DFT results

Crystal & Symmetry & experiment & Method & Remark & Calculated E$_{gap}$ [eV] \\
\hline
rock-salt SiC & Fm-3m & SiC (hexagonal, c = 1.5117 nm, P63mc): band gap 2.86 eV (300 K) & HSE & - & 0.0 \\
Cl$_{9}$La$_{2}$Sc & P6$_{3}$, No. 173 & - & HSE & - & 5.5 \\
AlCu$_{2}$InTe$_{4}$ & I$\bar{4}$, No. 82 & - & HSE & - & 1.6 \\
Lu$_{2}$O$_{6}$SnSr & P2$_{1}$, No. 4 & - & HSE & - & 5.4 \\
Hf$_{2}$HgO$_{6}$Sr & Imm2, No. 44 & - & HSE & - & 3.0 \\
Ni2AlSi & Fm-3m & - & GGA-PBE & - & 0.0 \\
AsKSZr & R3m, No. 160 & - & HSE & - & 0.9 \\
Cs$_{2}$Se$_{3}$Th & C2/m, No. 12 & - & HSE & - & 3.3 \\
Br$_{2}$ClCsHg & P4/mbm, No. 127 & - & HSE & - & 1.0 \\
CuFe$_{2}$K$_{3}$O$_{5}$ & P1, No. 1 & - & r²SCAN+rVV10 & - & 2.3 \\
AlKMg$_{2}$Te$_{4}$ & I$\bar{4}$2m, No. 121 & - & HSE & - & 2.3 \\
CaLaNaSb$_{2}$ & P3m1, No. 156 & - & HSE & - & 1.3 \\
Cd$_{4}$GdLi$_{4}$ & I4/mmm, No. 139 & - & r²SCAN & - & 0.0 \\
AsCrGa$_{2}$Te$_{3}$ & P3m1, No. 156 & - & r²SCAN+rVV10 & - & 0.2 \\
Fr$_{4}$Po$_{2}$SeSn & Cm, No. 8 & - & HSE & - & 2.1 \\
Ba$_{2}$F$_{6}$LiNa & Cmc2$_{1}$, No. 36 & - & HSE & - & 8.2 \\
ordered AsSe$_{0.5}$S$_{0.5}$ & P1, No. 1 & - & rev-vdW-DF2 & - & 0.5 \\
I$_{2}$O$_{2}$Sr$_{3}$ & Pnma, No. 62 & - & r²SCAN & - & 2.7 \\
AsLiTb & P4/nmm, No. 129 & - & GGA-PBE & 4f levels left out & 0.0 \\
PdI2Br2 & Pbam & - & HSE & - & 0.1 \\
Ba$_{5}$Bi$_{2}$Cl$_{2}$O$_{9}$ & R$\bar{3}$m, No. 166 & - & HSE & - & 1.9 \\
IRaSb & Pnma, No. 62 & - & HSE & - & 1.0 \\
Rb2AgAuCl6 & C2/m & - & HSE & - & 0.8 \\
RbMgZrF7 & P21/m & - & r²SCAN & - & 6.8 \\